Simulation summary

r²SCAN predicts that Mg4AgZn2 (R-3m) has a volume of 19.4 Å³/atom.
r²SCAN predicts that V6NiGa (Pm-3) has an average V Bader charge of 0.44 e, an average Ni Bader charge of -1.44 e and an average Ga Bader charge of -1.20 e.
r²SCAN predicts that tetragonal Hf1 Nb1 Si1 (P4/nmm, no. 129) has a volume-normalised absorption cross-section of a small spherical particle in water over 400–700 nm of 12 μm²/μm³ and a volume-normalised absorption cross-section of a small spherical particle in water over 700–1350 nm of 4.9 μm²/μm³.
r2SCAN+rVV10 shifted to the HSE06 gap predicts that monoclinic Br3 Cl1 Sc2 (C2/m, no. 12) has an index of refraction for b-polarized light (589 nm) of 1.90, a RI (589 nm, ⊥ bc plane) of 2.09 and a n$_{c}$(589 nm) of 2.95.